Calculated properties

hexagonal RbVCl3 [P63/mmc] by r2SCAN+U -> net magnetic moment μ 0.00 μB/atom